Simulation summary

- hexagonal Hf$_3$RhAu$_2$Al$_3$ [#189]: r²SCAN unscreened Drude plasma frequency ħω_p 3.05 eV, smallest principal Drude plasma energy ħω_p 2.34 eV, energy of the lowest plasmon mode 15.91 eV, absorptance averaged over the solar spectrum in the opaque limit 47 %, VLT (10 nm film) 28 %, spectral width of the indefinite-permittivity range 0.00 eV
- ScHf3N2 [P-3m1]: r²SCAN unscreened Drude plasma frequency ħω_p 3.41 eV, smallest principal Drude plasma energy ħω_p 3.19 eV, energy of the lowest plasmon mode 16.26 eV, absorptance averaged over the solar spectrum in the opaque limit 53 %, VLT (10 nm film) 35 %, spectral width of the indefinite-permittivity range 0.00 eV
- hexagonal Hf$_4$Al$_3$ [#191]: r²SCAN unscreened Drude plasma frequency ħω_p 3.50 eV, smallest principal Drude plasma energy ħω_p 2.71 eV, energy of the lowest plasmon mode 16.10 eV, localized surface plasmon resonance quality factor −ε$_1$/ε$_2$ at 633 nm 0.16, absorptance averaged over the solar spectrum in the opaque limit 38 %, VLT (10 nm film) 18 %
- tetragonal La$_2$Nb$_2$O$_5$Se$_2$ [#139]: r²SCAN unscreened Drude plasma frequency ħω_p 2.51 eV, smallest principal Drude plasma energy ħω_p 0.18 eV, energy of the lowest plasmon mode 1.28 eV, width of the transparent window on the high-energy side of the plasmon 1.73 eV, absorptance averaged over the solar spectrum in the opaque limit 70 %, VLT (10 nm film) 90 %
- orthorhombic BaLaAg$_5$Al$_5$ [#47]: r²SCAN unscreened Drude plasma frequency ħω_p 4.69 eV, smallest principal Drude plasma energy ħω_p 4.51 eV, energy of the lowest plasmon mode 11.25 eV, localized surface plasmon resonance quality factor −ε$_1$/ε$_2$ at 633 nm 0.20, absorptance averaged over the solar spectrum in the opaque limit 41 %, VLT (10 nm film) 23 %
- hexagonal Cr$_4$ZnGaC$_2$ [#187]: r²SCAN unscreened Drude plasma frequency ħω_p 2.40 eV, smallest principal Drude plasma energy ħω_p 1.00 eV, energy of the lowest plasmon mode 13.59 eV, localized surface plasmon resonance quality factor −ε$_1$/ε$_2$ at 633 nm 0.08, absorptance averaged over the solar spectrum in the opaque limit 45 %, VLT (10 nm film) 26 %
- hexagonal YPt$_2$Al [#194]: r²SCAN unscreened Drude plasma frequency ħω_p 4.92 eV, smallest principal Drude plasma energy ħω_p 4.37 eV, energy of the lowest plasmon mode 13.56 eV, localized surface plasmon resonance quality factor −ε$_1$/ε$_2$ at 633 nm 0.47, absorptance averaged over the solar spectrum in the opaque limit 39 %, VLT (10 nm film) 40 %
- B19 MoIr [#51]: r²SCAN unscreened Drude plasma frequency ħω_p 6.99 eV, smallest principal Drude plasma energy ħω_p 6.57 eV, absorptance averaged over the solar spectrum in the opaque limit 38 %, VLT (10 nm film) 12 %, spectral width of the indefinite-permittivity range 0.00 eV, average interband ε₂ between 800 and 2500 nm 25
- tetragonal Ti$_4$Ga$_2$AlGe$_5$ [#119]: r²SCAN unscreened Drude plasma frequency ħω_p 2.92 eV, smallest principal Drude plasma energy ħω_p 1.20 eV, energy of the lowest plasmon mode 17.61 eV, absorptance averaged over the solar spectrum in the opaque limit 46 %, VLT (10 nm film) 19 %, spectral width of the indefinite-permittivity range 0.00 eV
- CaY2Pt2 [P4/mbm]: r²SCAN unscreened Drude plasma frequency ħω_p 3.39 eV, smallest principal Drude plasma energy ħω_p 3.32 eV, energy of the lowest plasmon mode 11.00 eV, localized surface plasmon resonance quality factor −ε$_1$/ε$_2$ at 633 nm 0.47, absorptance averaged over the solar spectrum in the opaque limit 43 %, VLT (10 nm film) 39 %
- tetragonal Ni$_9$InSb$_2$ [#123]: r²SCAN unscreened Drude plasma frequency ħω_p 2.45 eV, smallest principal Drude plasma energy ħω_p 2.09 eV, energy of the lowest plasmon mode 16.43 eV, localized surface plasmon resonance quality factor −ε$_1$/ε$_2$ at 633 nm 0.63, absorptance averaged over the solar spectrum in the opaque limit 36 %, VLT (10 nm film) 27 %
- cubic Tm$_6$Cu$_{16}$Al$_7$ [#225]: r²SCAN unscreened Drude plasma frequency ħω_p 2.45 eV, energy of the lowest plasmon mode 14.96 eV, localized surface plasmon resonance quality factor −ε$_1$/ε$_2$ at 633 nm 0.61, absorptance averaged over the solar spectrum in the opaque limit 34 %, VLT (10 nm film) 31 %, average interband ε₂ between 800 and 2500 nm 60
- Sc4Pd3Ag [P4/mmm]: r²SCAN unscreened Drude plasma frequency ħω_p 5.61 eV, smallest principal Drude plasma energy ħω_p 4.26 eV, localized surface plasmon resonance quality factor −ε$_1$/ε$_2$ at 633 nm 0.83, absorptance averaged over the solar spectrum in the opaque limit 38 %, VLT (10 nm film) 59 %, average interband ε₂ between 800 and 2500 nm 17
- Mn4Co3Ni [P4/mmm]: r²SCAN unscreened Drude plasma frequency ħω_p 4.08 eV, smallest principal Drude plasma energy ħω_p 4.02 eV, energy of the lowest plasmon mode 15.44 eV, absorptance averaged over the solar spectrum in the opaque limit 44 %, VLT (10 nm film) 24 %, spectral width of the indefinite-permittivity range 0.00 eV
- MgCuAg2 [I-4m2]: r²SCAN unscreened Drude plasma frequency ħω_p 8.71 eV, smallest principal Drude plasma energy ħω_p 8.62 eV, energy of the lowest plasmon mode 7.91 eV, localized surface plasmon resonance quality factor −ε$_1$/ε$_2$ at 633 nm 6.8, absorptance averaged over the solar spectrum in the opaque limit 15 %, VLT (10 nm film) 61 %
- orthorhombic YZn$_2$Ga [#38]: r²SCAN unscreened Drude plasma frequency ħω_p 3.80 eV, smallest principal Drude plasma energy ħω_p 3.24 eV, energy of the lowest plasmon mode 13.94 eV, absorptance averaged over the solar spectrum in the opaque limit 41 %, VLT (10 nm film) 17 %, spectral width of the indefinite-permittivity range 0.00 eV
- orthorhombic Zr$_2$VCo$_2$ [#71]: r²SCAN unscreened Drude plasma frequency ħω_p 3.64 eV, smallest principal Drude plasma energy ħω_p 3.31 eV, energy of the lowest plasmon mode 16.71 eV, localized surface plasmon resonance quality factor −ε$_1$/ε$_2$ at 633 nm 0.15, absorptance averaged over the solar spectrum in the opaque limit 36 %, VLT (10 nm film) 16 %
- tetragonal La$_2$ScRh$_4$Sn$_3$ [#115]: r²SCAN unscreened Drude plasma frequency ħω_p 3.13 eV, smallest principal Drude plasma energy ħω_p 2.45 eV, energy of the lowest plasmon mode 13.27 eV, absorptance averaged over the solar spectrum in the opaque limit 47 %, VLT (10 nm film) 25 %, spectral width of the indefinite-permittivity range 0.00 eV
- cubic K$_4$IrH$_6$ [#229]: r²SCAN unscreened Drude plasma frequency ħω_p 2.07 eV, energy of the lowest plasmon mode 1.44 eV, interband absorption edge 0.31 eV, width of the transparent window on the high-energy side of the plasmon 2.56 eV, absorptance averaged over the solar spectrum in the opaque limit 79 %, VLT (10 nm film) 97 %
- monoclinic La$_8$CoIr$_2$ [#12]: r²SCAN unscreened Drude plasma frequency ħω_p 2.01 eV, smallest principal Drude plasma energy ħω_p 1.86 eV, energy of the lowest plasmon mode 10.32 eV, localized surface plasmon resonance quality factor −ε$_1$/ε$_2$ at 633 nm 0.35, absorptance averaged over the solar spectrum in the opaque limit 40 %, VLT (10 nm film) 28 %
- Zr5In6 [Immm]: r²SCAN unscreened Drude plasma frequency ħω_p 2.67 eV, smallest principal Drude plasma energy ħω_p 1.88 eV, energy of the lowest plasmon mode 14.06 eV, absorptance averaged over the solar spectrum in the opaque limit 43 %, VLT (10 nm film) 24 %, spectral width of the indefinite-permittivity range 0.00 eV
- orthorhombic ZrPt$_8$Al$_2$ [#71]: r²SCAN unscreened Drude plasma frequency ħω_p 3.98 eV, smallest principal Drude plasma energy ħω_p 3.56 eV, energy of the lowest plasmon mode 20.33 eV, localized surface plasmon resonance quality factor −ε$_1$/ε$_2$ at 633 nm 0.01, absorptance averaged over the solar spectrum in the opaque limit 40 %, VLT (10 nm film) 18 %
- monoclinic CuRhSe$_4$ [#12]: r²SCAN unscreened Drude plasma frequency ħω_p 2.66 eV, smallest principal Drude plasma energy ħω_p 1.96 eV, energy of the lowest plasmon mode 20.31 eV, localized surface plasmon resonance quality factor −ε$_1$/ε$_2$ at 633 nm 0.21, absorptance averaged over the solar spectrum in the opaque limit 42 %, VLT (10 nm film) 22 %
- tetragonal Ta$_2$VMn$_3$ [#123]: r²SCAN unscreened Drude plasma frequency ħω_p 4.36 eV, smallest principal Drude plasma energy ħω_p 4.31 eV, energy of the lowest plasmon mode 22.37 eV, absorptance averaged over the solar spectrum in the opaque limit 41 %, VLT (10 nm film) 10 %, spectral width of the indefinite-permittivity range 0.00 eV